Formula & Symmetry & System & Theory & Remark & Result \\
\hline
fourth transition state in the aqueous cleavage of the Si-O bond of SiF3-OAs(OH)2 (a cluster model of arsenic-doped oxide) by water & - & 3 further explicit waters, in pure water, associative path; at this point: Si-O breaks & ωB97M-V/SMD//B3LYP-D4 & - & WBI of the Si–O bond to the leaving group 0.15; intrinsic atomic orbital (IAO) charge on the Si center 2.07 e; IAO charge on the leaving O -0.82 e \\
amorphous HfO2 with 6.7 OH per nm² & - & reaction [C6H6N]* + HfCl4 → Cl* + [C6H6N]HfCl3 at a full inhibitor layer of aniline (bound by aniline + OH* → C6H6N* + H2O; 4.2 per nm²), less one molecule per cell,, 1.19 nm² cell & optB88-vdW//r2SCAN+rVV10 & not checked against measurements; from a constrained structure, not a true saddle; one patch of a glass that a learned potential made; the products lie above the transition state & TS energy relative to separated reactants -0.27 eV \\
reaction Mo((CH3)3CN)2(N(CH3)2)2* + H* → Mo((CH3)3CN)2(N(CH3)2)* + HN(CH3)2* on Mo/N-terminated β-Mo2N(001) & - & - & r2SCAN+rVV10//rev-vdW-DF2 & the same calculation in rev-vdW-DF2 missed its lab check; the program warned about an electronic state; the saddle is only one stage's, and another may be higher; DFT didn't follow the whole path & transition-state energy relative to the separately adsorbed reactants 1.79 eV \\
LiTaO3 (lithium tantalate) & R3c & structure type LiNbO3, uniaxial strain ⊥ (11-20), laterally clamped & PBEsol & - & true stress in tension at 15% strain 11.8 GPa; true stress in tension at 18% strain 11.2 GPa \\